First-principles data

We ran harmonic transition-state theory on rev-vdW-DF2 on the reaction CHCHO* + O* → CHCO* + OH* on the Rh(100) surface (remark: this method missed its lab check on barriers) and found that its log10 of the forward rate constant in s⁻¹ at 200 °C, per site at unit coverages is -2.3, its log10 of the forward rate constant in s⁻¹ at 300 °C, per site at unit coverages is 0.3, its log10 of the forward rate constant in s⁻¹ at 400 °C, per site at unit coverages is 2.2 and its log10(k$_{rev}$/s⁻¹) at 300 °C, per site at unit coverages is -2.1.

We ran harmonic transition-state theory on r2SCAN+rVV10//rev-vdW-DF2 on the reaction chd* → cyclo[CH2CHCHCHCHCH]* + H* on Mo/Si-terminated tetragonal MoSi2(110) (chd: 1,3-cyclohexadiene) (remark: the same calculation in rev-vdW-DF2 missed its lab check on barriers; the barrier may be too low, as DFT didn't follow the whole path) and found that its log10 of the forward rate constant in s⁻¹ at 200 °C is 1.6, its log10 of the forward rate constant in s⁻¹ at 300 °C is 3.7, its log10 of the forward rate constant in s⁻¹ at 400 °C is 5.1, its log10(k$_{rev}$/s⁻¹) at 300 °C, per site at unit coverages is 6.3 and its common logarithm of the reaction probability per molecule striking the surface from the gas at 300 °C is 0.0.

When the reaction Ni(C2H5)Cl* + H* → NiCl* + C2H6* on Al-terminated NiAl(100) is calculated with harmonic transition-state theory on rev-vdW-DF2 (remark: this method missed its lab check on barriers), the log10 of the forward rate constant in s⁻¹ at 200 °C, per site at unit coverages is 2.5, the log10 of the forward rate constant in s⁻¹ at 300 °C, per site at unit coverages is 4.5, the log10 of the forward rate constant in s⁻¹ at 400 °C, per site at unit coverages is 5.8 and the log10(k$_{rev}$/s⁻¹) at 300 °C, per site at unit coverages is 7.0.

When the reaction Ru(dmbd)(CO)3* → Ru(CO)3* + dmbd* on Al-terminated RuAl(100) precovered with 1.9 CH3CH(CH2)CH3 per nm² (1.61 nm² cell, dmbd: 2,3-dimethylbutadiene) is calculated with harmonic transition-state theory on rev-vdW-DF2 (remark: this method missed its lab check on clean surfaces' barriers; DFT didn't follow the whole path; may be too fast, as any rise to the separated fragments isn't counted), the log10 of the forward rate constant in s⁻¹ at 200 °C is 8.9, the log10 of the forward rate constant in s⁻¹ at 300 °C is 9.7 and the log10 of the forward rate constant in s⁻¹ at 400 °C is 10.2.

We ran harmonic transition-state theory on r2SCAN+rVV10//rev-vdW-DF2 on titanium–ligand bond scission Ti(CH$_{3}$CH(CH$_{2}$)O)* → Ti* + CH$_{3}$CH(CH$_{2}$)O* on Si/Ti-terminated Ti$_{5}$Si$_{3}$(0001) (remark: the same calculation in rev-vdW-DF2 missed its lab check on barriers; run without spin, with rev-vdW-DF2's change with spin added; the barrier may be too low, as DFT didn't follow the whole path) and found that its log10 of the forward rate constant in s⁻¹ at 200 °C is -2.5, its log10 of the forward rate constant in s⁻¹ at 300 °C is 0.2 and its log10 of the forward rate constant in s⁻¹ at 400 °C is 2.1.

When the reaction SiHN(C(CH$_{3}$)(NCH(CH$_{3}$)$_{2}$))(CH(CH$_{3}$)$_{2}$)* → SiN(C(CH$_{3}$)(NCH(CH$_{3}$)$_{2}$))(CH(CH$_{3}$)$_{2}$)* + H* at the Ni/Si-terminated NiSi(010) surface, with lattice constants b < a < c is calculated with harmonic transition-state theory on r2SCAN+rVV10//rev-vdW-DF2 (remark: the same calculation in rev-vdW-DF2 missed its lab check on barriers), the log10 of the forward rate constant in s⁻¹ at 200 °C is 8.1, the log10 of the forward rate constant in s⁻¹ at 300 °C is 9.0 and the log10 of the forward rate constant in s⁻¹ at 400 °C is 9.6.

When the reaction Sc(Me-amd)Cp2* → ScCp2* + Me-amd* on Al/Sc-terminated Al3Sc(111) precovered with 6.9 CH3 per nm² (2.03 nm² cell, Me-amd: N,N'-dimethylacetamidinate) is calculated with harmonic transition-state theory on RPBE//rev-vdW-DF2 (remark: the layer rearranges into a higher form than its reference, and a lower one may exist; DFT didn't follow the whole path; may be too fast, as any rise to the separated fragments isn't counted; the reactant is unbound in this method, so this means little), the log10 of the forward rate constant in s⁻¹ at 200 °C is -34.6, the log10 of the forward rate constant in s⁻¹ at 300 °C is -26.8 and the log10 of the forward rate constant in s⁻¹ at 400 °C is -21.3.

When the reaction Si3H8* → SiH3SiHSiH3* + H* on Co/Si-terminated CoSi(100) precovered with 1.9 (EtCp) per nm² (1.56 nm² cell) is calculated with harmonic transition-state theory on r2SCAN+rVV10//rev-vdW-DF2 (remark: the same calculation in rev-vdW-DF2 missed its lab check on clean surfaces' barriers; it may split as it lands; the barrier may be too high, as the path starts above the reactants' lowest state; the slab's lower magnetic state isn't used), the log10 of the forward rate constant in s⁻¹ at 200 °C is 8.1, the log10 of the forward rate constant in s⁻¹ at 300 °C is 9.1 and the log10 of the forward rate constant in s⁻¹ at 400 °C is 9.8.

When the reaction HCOOH* → HCOO* + H* on Ru(0001) precovered with 11.8 F per nm² (1.02 nm² cell) is calculated with harmonic transition-state theory on r2SCAN+rVV10//rev-vdW-DF2 (remark: the same calculation in rev-vdW-DF2 missed its lab check on clean surfaces' barriers), the log10 of the forward rate constant in s⁻¹ at 200 °C is -4.2, the log10 of the forward rate constant in s⁻¹ at 300 °C is -1.3, the log10 of the forward rate constant in s⁻¹ at 400 °C is 0.7, the log10(k$_{rev}$/s⁻¹) at 300 °C, per site at unit coverages is 7.0 and the log10(reaction probability per collision from the gas) at 300 °C, site blocking by the layer ignored is -6.0.

When the reaction Ir(acac)(CO)2* → Ir(CO)2* + acac* on Ir(211) precovered with 1.6 acac per nm² (1.82 nm² cell, acac: acetylacetonate) is calculated with harmonic transition-state theory on rev-vdW-DF2 (remark: this method missed its lab check on clean surfaces' barriers; the layer rearranges into a higher form than its reference, and a lower one may exist; the layer has a lower arrangement that the search missed; the barrier may be too high, as the path starts above the reactants' lowest state; the search may have missed a lower arrangement of the layer; may be too fast, as any rise to the separated fragments isn't counted), the log10 of the forward rate constant in s⁻¹ at 200 °C is 8.8, the log10 of the forward rate constant in s⁻¹ at 300 °C is 9.4 and the log10 of the forward rate constant in s⁻¹ at 400 °C is 9.8.

We ran harmonic transition-state theory on RPBE//rev-vdW-DF2 on the reaction H2* → 2 H* on Si-terminated CoSi2(111) precovered with 9.9 Cl per nm² (1.12 nm² cell) (remark: the surface itself rearranges; the layer rearranges into a lower form than its reference; the layer has a lower arrangement that the search missed; the barrier may be too high, as the path starts above the reactants' lowest state; counts from the reactant's rearranged layer; the top may be too high, as its layer is in a higher form than the reactant's; may include a further rebuilding of the surface; DFT didn't follow the whole path) and found that its log10 of the forward rate constant in s⁻¹ at 200 °C is -11.0, its log10 of the forward rate constant in s⁻¹ at 300 °C is -7.2 and its log10 of the forward rate constant in s⁻¹ at 400 °C is -4.5.

We ran harmonic transition-state theory on r2SCAN+rVV10//rev-vdW-DF2 on the reaction Ta((CH3)3CN)(HN(CH3)2)N* → Ta((CH3)3CN)N* + HN(CH3)2* on N-terminated ε-TaN(10-11) (remark: the same calculation in rev-vdW-DF2 missed its lab check on barriers; the barrier may be far too high, as the path may not begin at the reactant's lowest pose; the saddle is mainly another motion than the bond's breaking) and found that its log10 of the forward rate constant in s⁻¹ at 200 °C is -0.3, its log10 of the forward rate constant in s⁻¹ at 300 °C is 2.1, its log10 of the forward rate constant in s⁻¹ at 400 °C is 3.8 and its log10(k$_{rev}$/s⁻¹) at 300 °C, per site at unit coverages is 2.1.

When the reaction MoCp(CO)2(NO)* → MoCp(CO)2* + NO* on Mo(321) precovered with 10.8 NH per nm² (lateral cell area: 1.67 nm²) is calculated with harmonic transition-state theory on r2SCAN+rVV10//rev-vdW-DF2 (remark: the same calculation in rev-vdW-DF2 missed its lab check on clean surfaces' barriers; the surface itself rearranges; an adsorbed state may be short-lived; it may split as it lands; the barrier may be far too high, as the path may not begin at the reactant's lowest pose; only an estimate, as no saddle converged; may be too fast, as any rise to the separated fragments isn't counted), the log10 of the forward rate constant in s⁻¹ at 200 °C is 5.7, the log10 of the forward rate constant in s⁻¹ at 300 °C is 6.4 and the log10 of the forward rate constant in s⁻¹ at 400 °C is 6.9.

When TaI$_{5}$* → TaI$_{4}$* + I* on the Si-terminated TaSi$_{2}$(10$\bar{1}$2) surface with 3.9 N(CH$_{3}$)$_{2}$/nm² preadsorbed (lateral cell area: 1.53 nm²) is calculated with harmonic transition-state theory on RPBE//rev-vdW-DF2 (remark: an adsorbed state may be short-lived; it may split as it lands; the surface itself rearranges; may be too fast, as any rise to the separated fragments isn't counted), the log10 of the forward rate constant in s⁻¹ at 200 °C is -3.5, the log10 of the forward rate constant in s⁻¹ at 300 °C is -0.7 and the log10 of the forward rate constant in s⁻¹ at 400 °C is 1.3.

We ran harmonic transition-state theory on RPBE//rev-vdW-DF2 on the reaction CH$_{2}$CHO* + O* → CH$_{2}$CO* + OH* on the Pt(111) surface and found that its log10 of the forward rate constant in s⁻¹ at 200 °C, per site at unit coverages is 3.7, its log10 of the forward rate constant in s⁻¹ at 300 °C, per site at unit coverages is 5.4, its log10 of the forward rate constant in s⁻¹ at 400 °C, per site at unit coverages is 6.7 and its log10(k$_{rev}$/s⁻¹) at 300 °C, per site at unit coverages is -1.6.

We ran harmonic transition-state theory on r2SCAN+rVV10//rev-vdW-DF2 on Al(CH$_{3}$)Br* → Al(CH$_{3}$)* + Br* on D0₂₃-ZrAl$_{3}$(110), Al-terminated (remark: the same calculation in rev-vdW-DF2 missed its lab check on barriers) and found that its log10 of the forward rate constant in s⁻¹ at 200 °C is 11.6, its log10 of the forward rate constant in s⁻¹ at 300 °C is 11.7, its log10 of the forward rate constant in s⁻¹ at 400 °C is 11.8 and its log10(k$_{rev}$/s⁻¹) at 300 °C, per site at unit coverages is 10.1.

When the reaction SiH2F2* → SiH2F* + F* on Si-terminated HfSi(210) (axes b < c < a) is calculated with harmonic transition-state theory on r2SCAN+rVV10//rev-vdW-DF2 (remark: the same calculation in rev-vdW-DF2 missed its lab check on barriers; no saddle, as the path falls straight to the products), the log10 of the forward rate constant in s⁻¹ at 200 °C is 9.9, the log10 of the forward rate constant in s⁻¹ at 300 °C is 10.4, the log10 of the forward rate constant in s⁻¹ at 400 °C is 10.8, the log10(k$_{rev}$/s⁻¹) at 300 °C, per site at unit coverages is 9.9 and the common logarithm of the reaction probability per molecule striking the surface from the gas at 300 °C is 0.0.

We ran harmonic transition-state theory on RPBE//rev-vdW-DF2 on the reaction AlH(acac)* → Al(acac)* + H* on Al/Cu-terminated η2-CuAl(001) (axes b < c < a) (acac: acetylacetonate) and found that its log10 of the forward rate constant in s⁻¹ at 200 °C is 0.9, its log10 of the forward rate constant in s⁻¹ at 300 °C is 3.1, its log10 of the forward rate constant in s⁻¹ at 400 °C is 4.6 and its log10(k$_{rev}$/s⁻¹) at 300 °C, per site at unit coverages is 8.0.

When dissociation of adsorbed MoO$_{2}$ into MoO* and O* on Si-terminated Mo$_{5}$Si$_{3}$(110) is calculated with harmonic transition-state theory on RPBE//rev-vdW-DF2 (remark: the saddle has no imaginary mode on a rigid slab), the log10 of the forward rate constant in s⁻¹ at 200 °C is 10.2, the log10 of the forward rate constant in s⁻¹ at 300 °C is 10.6, the log10 of the forward rate constant in s⁻¹ at 400 °C is 10.9 and the log10(k$_{rev}$/s⁻¹) at 300 °C, per site at unit coverages is 8.6.

We ran harmonic transition-state theory on RPBE//rev-vdW-DF2 on dissociation of adsorbed AlH$_{3}$Cl into AlH$_{2}$Cl* and H* on Al-terminated Ni$_{2}$Al$_{3}$(10$\bar{1}$1) and found that its log10 of the forward rate constant in s⁻¹ at 200 °C is 10.7, its log10 of the forward rate constant in s⁻¹ at 300 °C is 11.2, its log10 of the forward rate constant in s⁻¹ at 400 °C is 11.6 and its log10(k$_{rev}$/s⁻¹) at 300 °C, per site at unit coverages is 10.0.

When Si$_{3}$H$_{8}$* + Cl* → SiH$_{3}$SiH$_{2}$SiH$_{2}$* + HCl* over Si/Ti-terminated C54-TiSi$_{2}$(131), axes labelled so that a < b < c is calculated with harmonic transition-state theory on rev-vdW-DF2 (remark: this method missed its lab check on barriers; close to its periodic image, so may depend on the cell's size; a reactant or product has no intact minimum), the log10 of the forward rate constant in s⁻¹ at 200 °C, per site at unit coverages is -9.2, the log10 of the forward rate constant in s⁻¹ at 300 °C, per site at unit coverages is -5.4 and the log10 of the forward rate constant in s⁻¹ at 400 °C, per site at unit coverages is -2.6.

When the decomposition of adsorbed HfCp(N(CH$_{3}$)$_{2}$)2 to adsorbed HfCp(N(CH$_{3}$)$_{2}$) and adsorbed N(CH$_{3}$)$_{2}$ on the Hf/N-terminated (100) surface of HfN is calculated with harmonic transition-state theory on r2SCAN+rVV10//rev-vdW-DF2 (remark: the same calculation in rev-vdW-DF2 missed its lab check on barriers), the log10 of the forward rate constant in s⁻¹ at 200 °C is 4.6, the log10 of the forward rate constant in s⁻¹ at 300 °C is 6.2, the log10 of the forward rate constant in s⁻¹ at 400 °C is 7.3 and the log10(k$_{rev}$/s⁻¹) at 300 °C, per site at unit coverages is 3.2.

When the reaction Al(Me-amd)(C2H5)* → Al(Me-amd)* + C2H5* on Al/Cu-terminated θ-CuAl2(101) (Me-amd: N,N'-dimethylacetamidinate) is calculated with harmonic transition-state theory on RPBE//rev-vdW-DF2, the log10 of the forward rate constant in s⁻¹ at 200 °C is 8.8, the log10 of the forward rate constant in s⁻¹ at 300 °C is 9.6, the log10 of the forward rate constant in s⁻¹ at 400 °C is 10.1 and the log10(k$_{rev}$/s⁻¹) at 300 °C, per site at unit coverages is 10.7.

When the reaction PtCl2(CO)2* → PtCl(CO)2* + Cl* on Si-terminated PtSi(011) (axes b < a < c) precovered with 5.7 Cl per nm² (1.58 nm² cell) is calculated with harmonic transition-state theory on optB88-vdW//rev-vdW-DF2 (remark: the same calculation in rev-vdW-DF2 missed its lab check on clean surfaces' barriers; the saddle has no imaginary mode on a rigid slab; the surface itself rearranges; the saddle is mainly another motion than the bond's breaking; may be too fast, as any rise to the separated fragments isn't counted), the log10 of the forward rate constant in s⁻¹ at 200 °C is -4.3, the log10 of the forward rate constant in s⁻¹ at 300 °C is -1.7, the log10 of the forward rate constant in s⁻¹ at 400 °C is 0.2 and the log10(reaction probability per collision from the gas) at 300 °C, site blocking by the layer ignored is -13.9.